monoclinic ordered BeTe0.8S0.2 (Cc) by full matrix elements in PBEsol, on HSE06's bands -> μ_p (full-matrix-element calculation) 510 cm²/Vs
tetragonal ZnSe (P4/nmm), carriers: both by full matrix elements in PBEsol, on HSE06's bands -> μ_p (full-matrix-element calculation) 38 cm²/Vs
tetragonal AgAl3As2Se2 (P-4m2) by full matrix elements in PBEsol, on HSE06's bands -> μ_p (full-matrix-element calculation) 59 cm²/Vs
orthorhombic InAl2Sb3 (Cmc2_1) by full matrix elements in PBEsol, on HSE06's bands -> μ_p (full-matrix-element calculation) 840 cm²/Vs
trigonal SrZnOTe (P3m1), carriers: holes by full matrix elements in PBEsol, on HSE06's bands -> μ_p (full-matrix-element calculation) 69 cm²/Vs
InGa4AlN6 (Pmm2), carriers: holes by full matrix elements in PBEsol, on HSE06's bands -> μ_p (full-matrix-element calculation) 83 cm²/Vs
orthorhombic Ca4SbBr5 (Cmmm), carriers: holes by full matrix elements in PBEsol, on HSE06's bands -> μ_p (full-matrix-element calculation) 15 cm²/Vs
tetragonal ordered CdTe0.25Se0.25S0.5 (I-42m) by full matrix elements in PBEsol, on HSE06's bands -> μ_p (full-matrix-element calculation) 71 cm²/Vs
cubic ZrOS, carriers: holes by full matrix elements in PBEsol, on HSE06's bands -> μ_p (full-matrix-element calculation) 45 cm²/Vs
orthorhombic GaVO4 (Cmcm), carriers: holes by full matrix elements in PBEsol, on HSE06's bands -> μ_p (full-matrix-element calculation) 15 cm²/Vs
ZrS2 (P-3m1) by full matrix elements in PBEsol, on HSE06's bands -> μ_p (full-matrix-element calculation) 33 cm²/Vs
half-Heusler ZrPdGe (F-43m), carriers: holes by full matrix elements in PBEsol, on HSE06's bands -> μ_p (full-matrix-element calculation) 180 cm²/Vs
chalcopyrite InGaP2 (I-42d), carriers: holes by full matrix elements in PBEsol, on HSE06's bands -> μ_p (full-matrix-element calculation) 230 cm²/Vs
VBO4 (I-4), carriers: holes by full matrix elements in PBEsol, on HSE06's bands -> μ_p (full-matrix-element calculation) 6 cm²/Vs
trigonal Y2SeS2 (P-3m1), carriers: holes by full matrix elements in PBEsol, on HSE06's bands -> μ_p (full-matrix-element calculation) 66 cm²/Vs
hexagonal GaGeAsS (P-6m2), carriers: holes by full matrix elements in PBEsol, on HSE06's bands -> μ_p (full-matrix-element calculation) 290 cm²/Vs